Computed values

We ran DFT-r2SCAN on GdMgAlO4 (gadolinium magnesium aluminum oxide) (No. 26) and found that its volume is 10.3 Å³ per atom.

When Pd5Cu2In (P4/mmm) is calculated with DFT-r2SCAN, the volume is 14.6 Å³ per atom.

We ran r2SCAN+rVV10 on Mg2Si5C5O4 (P3m1) and found that its volume is 9.8 Å³ per atom.

When La6Mg5Be7P6N24 (P1) is calculated with DFT-HSE06, the volume is 11.2 Å³ per atom.